{"formula": "the gas-phase reaction Ir(C2H4)2Cp → Ir(C2H4)2 + Cp", "xc": "a collision-limit estimate on ωB97M-V//PBE0-D3(BJ) with Lindemann falloff", "remark": "not checked against measurements", "log10(k_max / s⁻¹) at 300 °C in 100 Pa N₂, with k_max an upper bound on the rate constant": -12.1}
{"formula": "gas-phase reaction Al(N(CH3)2)2I → Al(N(CH3)2)2 + I", "xc": "a collision-limit estimate on r2SCAN-D4//PBE0-D3(BJ) with Lindemann falloff", "remark": "not checked against measurements", "log10(k_max / s⁻¹) at 300 °C in 100 Pa N₂, with k_max an upper bound on the rate constant": -14.7}
{"formula": "gas-phase reaction Al(N(CH3)2)(CH3)2 → Al(CH3N)(CH3)2 + CH3", "xc": "a collision-limit estimate on r2SCAN-D4//PBE0-D3(BJ) with Lindemann falloff", "remark": "not checked against measurements", "log10(k_max / s⁻¹) at 300 °C in 100 Pa N₂, with k_max an upper bound on the rate constant": -10.0}
{"formula": "gas-phase reaction AlH2(CH3O) → AlH(CH3O) + H", "xc": "a collision-limit estimate on CCSD(T)//PBE0-D3(BJ) with Lindemann falloff", "remark": "not checked against measurements", "log10(k_max / s⁻¹) at 300 °C in 100 Pa N₂, with k_max an upper bound on the rate constant": -15.7}
{"formula": "gas-phase reaction Al(C2H5)2(dmap) → Al(C2H5)2 + dmap", "case": "dmap: 1-dimethylamino-2-propoxide", "xc": "a collision-limit estimate on r2SCAN-D4//PBE0-D3(BJ) with Lindemann falloff", "remark": "not checked against measurements", "log10(k_max / s⁻¹) at 300 °C in 100 Pa N₂, with k_max an upper bound on the rate constant": -26.2}
{"formula": "the gas-phase reaction Al(C2H5)I2 → Al(C2H5)I + I", "xc": "a collision-limit estimate on r2SCAN-D4//PBE0-D3(BJ) with Lindemann falloff", "remark": "not checked against measurements", "log10(k_max / s⁻¹) at 300 °C in 100 Pa N₂, with k_max an upper bound on the rate constant": -12.8}
{"formula": "gas-phase reaction RhH(CO)4 → RhH(CO)3 + CO", "xc": "a collision-limit estimate on CCSD(T)//PBE0-D3(BJ) with Lindemann falloff", "remark": "not checked against measurements", "log10(k_max / s⁻¹) at 300 °C in 100 Pa N₂, with k_max an upper bound on the rate constant": 6.2}
{"formula": "gas-phase reaction CF3CHCHC(CF3)O → CF2CHCHC(CF3)O + F", "xc": "a collision-limit estimate on ωB97M(2)//PBE0-D3(BJ) with Lindemann falloff", "remark": "not checked against measurements", "log10(k_max / s⁻¹) at 300 °C in 100 Pa N₂, with k_max an upper bound on the rate constant": -22.5}
{"formula": "gas-phase reaction Al(CH3)Br2 → AlBr2 + CH3", "xc": "a collision-limit estimate on ωB97M(2)//PBE0-D3(BJ) with Lindemann falloff", "remark": "not checked against measurements", "log10(k_max / s⁻¹) at 300 °C in 100 Pa N₂, with k_max an upper bound on the rate constant": -13.9}
{"formula": "gas-phase reaction WOCl4 → WOCl3 + Cl", "xc": "a collision-limit estimate on r2SCAN-D4//PBE0-D3(BJ) with Lindemann falloff", "remark": "not checked against measurements", "log10(k_max / s⁻¹) at 300 °C in 100 Pa N₂, with k_max an upper bound on the rate constant": -10.2}
{"formula": "the gas-phase reaction CH2CHC(O)CHCHCCH → CH2CHCO + CHCHCCH", "xc": "a collision-limit estimate on PBE0-D3(BJ) with Lindemann falloff", "remark": "not checked against measurements", "log10(k_max / s⁻¹) at 300 °C in 100 Pa N₂, with k_max an upper bound on the rate constant": -14.9}
{"formula": "gas-phase reaction SiBr(CH3)3 → SiBr(CH3)2 + CH3", "xc": "a collision-limit estimate on PBE0-D3(BJ) with Lindemann falloff", "remark": "not checked against measurements", "log10(k_max / s⁻¹) at 300 °C in 100 Pa N₂, with k_max an upper bound on the rate constant": -14.8}
{"formula": "gas-phase reaction WO2Br → WO2 + Br", "xc": "a collision-limit estimate on CCSD(T)//PBE0-D3(BJ) with Lindemann falloff", "remark": "not checked against measurements", "log10(k_max / s⁻¹) at 300 °C in 100 Pa N₂, with k_max an upper bound on the rate constant": -22.2}
{"formula": "gas-phase reaction CH3CH2C(O)CHCHCCH → CHCCHCHCO + C2H5", "xc": "a collision-limit estimate on PBE0-D3(BJ) with Lindemann falloff", "remark": "not checked against measurements", "log10(k_max / s⁻¹) at 300 °C in 100 Pa N₂, with k_max an upper bound on the rate constant": -6.5}
{"formula": "gas-phase reaction Cu(hfac)(vtms) → Cu(hfac) + vtms", "case": "hfac: hexafluoroacetylacetonate, vtms: vinyltrimethylsilane, SiC5H12", "xc": "a collision-limit estimate on r2SCAN-D4//PBE0-D3(BJ) with Lindemann falloff", "remark": "not checked against measurements", "log10(k_max / s⁻¹) at 300 °C in 100 Pa N₂, with k_max an upper bound on the rate constant": 0.1}
{"formula": "gas-phase reaction HfCpCl3 → HfCl3 + Cp", "xc": "a collision-limit estimate on PBE0-D3(BJ) with Lindemann falloff", "remark": "not checked against measurements", "log10(k_max / s⁻¹) at 300 °C in 100 Pa N₂, with k_max an upper bound on the rate constant": -17.9}
{"formula": "gas-phase reaction SiI(CH3)3 → SiI(CH3)2 + CH3", "xc": "a collision-limit estimate on ωB97M(2)//PBE0-D3(BJ) with Lindemann falloff", "remark": "not checked against measurements", "log10(k_max / s⁻¹) at 300 °C in 100 Pa N₂, with k_max an upper bound on the rate constant": -16.3}
{"formula": "gas-phase reaction cyclo[CH2CH2CH2CH2CH2CH2CHCH] → cyclo[CH2CH2CH2CHCH2CH2CHCH] + H", "xc": "a collision-limit estimate on ωB97M-V//PBE0-D3(BJ) with Lindemann falloff", "remark": "not checked against measurements", "log10(k_max / s⁻¹) at 300 °C in 100 Pa N₂, with k_max an upper bound on the rate constant": -18.0}
{"formula": "gas-phase reaction cyclo[C(CH3)(SiI3)CHCHCHCH] → cyclo[C(CH3)(SiI2)CHCHCHCH] + I", "xc": "a collision-limit estimate on r2SCAN-D4//PBE0-D3(BJ) with Lindemann falloff", "remark": "not checked against measurements", "log10(k_max / s⁻¹) at 300 °C in 100 Pa N₂, with k_max an upper bound on the rate constant": -7.2}
{"formula": "the gas-phase reaction Al(N(CH3)2)2Br → Al(N(CH3)2)Br + N(CH3)2", "xc": "a collision-limit estimate on ωB97M(2)//PBE0-D3(BJ) with Lindemann falloff", "remark": "not checked against measurements", "log10(k_max / s⁻¹) at 300 °C in 100 Pa N₂, with k_max an upper bound on the rate constant": -14.8}